Simulation summary

cubic SbAs in P213, #198 (carriers: electrons) was studied in PBEsol, with HSE06's band energies, where its size of the Seebeck coefficient with 10¹⁸ electrons per cm³, by that model equals 490 μV/K and its electrons' density-of-states mass on HSE06's bands equals 1.89 mₑ.